Simulation summary

Calculations on HgVO3 in P-1 with rVV10 yield a calculated band gap of 1.82 eV.
With HSE06, we obtain for the SrYCuS3(010) surface in P21/m (7.7 Å thick film) a calculated band gap of 2.85 eV.